Simulation summary

Compound  Symmetry  Case  Theory  Result  experimental value
willemite-II Si3N4  -  substitutional C impurity at the N site, site fraction 1/16  RPBE  net spin moment of the cell 1 μB; largest spin moment on one atom 0.641 μB  -
WMoO6  P4cc, #103  substitutional N impurity at the O site (next to 1 W), site fraction 1/24  DFT (r2SCAN)  lattice constant a 5.194 Å; lattice constant c 8.067 Å; mean distance from the doped site to its nearest neighbour 1.799 Å; change in volume per atom 0.399 %  -
Al3PAsSb  P3m1, #156  neutral Al-on-Sb antisite defect, 24-atom simulation cell, with respect to the elemental phases  MACE-MPA-0 (machine-learned potential)  formation energy 1.5 eV  -
FePI  Pmn21, #31  substitutional Se impurity at the P site, site fraction 1/8  DFT-PBEsol  lattice constant a 3.548 Å; lattice constant b 5.110 Å; lattice constant c 5.861 Å; mean distance from the doped site to its 3 nearest neighbours 2.333 Å; change in volume per atom 1.997 %  -
BiSbSe2Te  R3m, #160  substitutional I impurity at the Te site, site fraction 1/7  r2SCAN+D3(BJ)  substitution energy 0.2 eV  -
BiSbS3  C2, #5  neutral Sb-on-Bi antisite defect, 30-atom simulation cell, with respect to the elemental phases  SevenNet-l3i5+D3(BJ) (machine-learned potential)  formation energy 0.2 eV  -
hcp Ag  P63/mmc  (11-20) surface, 7.3 Å film  EAM (force field)  surface energy 0.8 J/m2  Ag (Fm-3m): mean surface energy = 1.14 J/m² (crystal-vapour)
RhNiAs(100) slab  P4/nmm, #129  film 7.1 angstroms in thickness  DFT-PBEsol  surface energy 1.8 J/m2  -